1. barium aluminum sulfide BaAl2S4 [#97]: DFT-PBEsol (remark: without LO-TO splitting) top zone-centre optical mode 507 cm⁻¹
2. BaInCu2 intermetallic [#160]: DFT-HSE06 (remark: without LO-TO splitting) top zone-centre optical mode 167 cm⁻¹
3. cobalt nickel tungsten arsenide CoNiW2As4 [#164], on the lattice of CoNiW2P4: DFT-r2SCAN (remark: without LO-TO splitting) top zone-centre optical mode 345 cm⁻¹
4. A15 AuV3, +2.4% biaxial strain in the (001) plane, other dimensions held: MACE-MPA-0 (machine-learned potential) (remark: without LO-TO splitting) top zone-centre optical mode 177 cm⁻¹
5. CaBaOTe [#186]: DFT-PBEsol (remark: without LO-TO splitting) top zone-centre optical mode 539 cm⁻¹
6. HfNa2SeO6 [#148]: DFT-HSE06 (remark: without LO-TO splitting) top zone-centre optical mode 895 cm⁻¹
7. MgZnGe2As4 [I-4]: DFT-PBEsol (remark: without LO-TO splitting) top zone-centre optical mode 305 cm⁻¹
8. thortveitite-type Lu2Si2O7, at 12 GPa: DFT-PBEsol (remark: without LO-TO splitting) top zone-centre optical mode 1120 cm⁻¹
9. LiGeNO [#59]: DFT-r2SCAN (remark: without LO-TO splitting) top zone-centre optical mode 768 cm⁻¹
10. beryllium zinc telluride BeZnTe2 [#115], -0.8% uniaxial strain along [110]: DFT-PBEsol (remark: without LO-TO splitting) top zone-centre optical mode 474 cm⁻¹
11. Pd3Zn intermetallic [#221]: DFT-PBEsol (remark: without LO-TO splitting) top zone-centre optical mode 230 cm⁻¹
12. Ca2SnTe3 [P-3m1]: MACE-MPA-0 (machine-learned potential) (remark: without LO-TO splitting) top zone-centre optical mode 201 cm⁻¹
13. Y3Zn2CdIn6 intermetallic [#12], +2% uniaxial strain along [010], other dimensions held: DFT-PBEsol (remark: without LO-TO splitting) top zone-centre optical mode 185 cm⁻¹
14. LaCaAsSe [#160]: PET-OMAD-S (machine-learned potential) (remark: without LO-TO splitting) top zone-centre optical mode 201 cm⁻¹
15. ThLiNSe [#166], +2.25% shear strain between [11-20] and [1-100]: DFT-r2SCAN (remark: without LO-TO splitting) top zone-centre optical mode 567 cm⁻¹
16. AlB2PAs2 [#44]: DFT-r2SCAN (remark: without LO-TO splitting) top zone-centre optical mode 703 cm⁻¹
17. calcium gallium silicide Ca2GaSi3 [#25]: DFT-PBEsol (remark: without LO-TO splitting) top zone-centre optical mode 443 cm⁻¹
18. potassium silver selenide KAgSe [#194]: DFT-r2SCAN (remark: without LO-TO splitting) top zone-centre optical mode 154 cm⁻¹
19. Mn2OSe [#122]: PET-OMat-S (machine-learned potential) (remark: not the ground state; without LO-TO splitting) top zone-centre optical mode 412 cm⁻¹
20. Nb6As5P [#189]: DFT-PBEsol (remark: without LO-TO splitting) top zone-centre optical mode 347 cm⁻¹
21. CoGe2 [Cmce], -1.5% biaxial strain in the (100) plane: DFT-PBEsol (remark: without LO-TO splitting) top zone-centre optical mode 307 cm⁻¹
22. Ti3GaC [Cmcm], -0.8% uniaxial strain along [001]: DFT-PBEsol (remark: without LO-TO splitting) top zone-centre optical mode 650 cm⁻¹
23. Sc2MgSiN4 [#121]: DFT-PBEsol (remark: without LO-TO splitting) top zone-centre optical mode 759 cm⁻¹
24. hexagonal HgO, +4.5% biaxial strain in the (11-20) plane: BLYP+D3(BJ) (remark: without LO-TO splitting) top zone-centre optical mode 568 cm⁻¹
25. zirconium niobium vanadium nitride ZrNbVN3 [#8]: DFT-PBEsol (remark: without LO-TO splitting) top zone-centre optical mode 654 cm⁻¹
26. Li3TbBi2 intermetallic [#164]: DFT-PBEsol (remark: without LO-TO splitting) top zone-centre optical mode 373 cm⁻¹
27. LaPtNiGa intermetallic [#160]: DFT-PBEsol (remark: without LO-TO splitting) top zone-centre optical mode 228 cm⁻¹
28. CdMgSTe [#156], +1% uniaxial strain along [0001], other dimensions held: DFT-HSE06 (remark: without LO-TO splitting) top zone-centre optical mode 337 cm⁻¹
29. Rb2LiBi intermetallic [#63], -2% biaxial strain in the (001) plane: vdW-DF-C09 (remark: without LO-TO splitting) top zone-centre optical mode 428 cm⁻¹
30. Ta3NbAsSb3 [Cm]: PET-OMAD-S (machine-learned potential) (remark: without LO-TO splitting) top zone-centre optical mode 267 cm⁻¹
31. PbNa2GeSe4 [#8], +2.25% biaxial strain in the (010) plane: DFT-PBEsol (remark: without LO-TO splitting) top zone-centre optical mode 263 cm⁻¹
32. Al2AsSbO8 [#65]: DFT (LDA) (remark: without LO-TO splitting) top zone-centre optical mode 845 cm⁻¹